First-principles data

compound & system & functional & result \\
\hline
Re_2 cluster on monolayer WS2 & lowest flat-lying form & r²SCAN+rVV10 & closest Re···Re contact within the cluster 2.10 Å; distance to the nearest surface S atom 2.28 Å; Bader net charge on the supported cluster (positive = electron-deficient) 0.52 e; net spin magnetization of the cluster by Hirshfeld partitioning 1.5 μ_B; adhesion energy relative to the free cluster frozen in its supported geometry (positive = bound) 1.76 eV \\
NiAl(110)-supported Re_6 cluster (bare support) & lowest flat-lying form & r²SCAN+rVV10 & closest Re···Re contact within the cluster 2.30 Å; distance to the nearest surface Ni atom 2.46 Å; Bader net charge on the supported cluster (positive = electron-deficient) -2.67 e; net spin magnetization of the cluster by Hirshfeld partitioning 2.0 μ_B; adhesion energy relative to the free cluster frozen in its supported geometry (positive = bound) 16.09 eV \\
cluster of 5 Re atoms on Cu(111) & lowest heaped or upright form & r²SCAN+rVV10 & closest Re···Re contact within the cluster 2.40 Å; distance to the nearest surface Cu atom 2.53 Å; Bader net charge on the supported cluster (positive = electron-deficient) 0.54 e; net spin magnetization of the cluster by Hirshfeld partitioning 0.0 μ_B; adhesion energy relative to the free cluster frozen in its supported geometry (positive = bound) 10.64 eV \\
Re_n cluster (n = 2) adsorbed on a 1T-phase HfS2 monolayer & lowest heaped or upright form & r²SCAN+rVV10 & closest Re···Re contact within the cluster 2.19 Å; distance to the nearest surface S atom 2.33 Å; Bader net charge on the supported cluster (positive = electron-deficient) 0.61 e; net spin magnetization of the cluster by Hirshfeld partitioning 2.2 μ_B; adhesion energy relative to the free cluster frozen in its supported geometry (positive = bound) 4.49 eV \\